Cd4TeSe2S (Cm) by r2SCAN => enthalpy of formation -0.70 eV atom⁻¹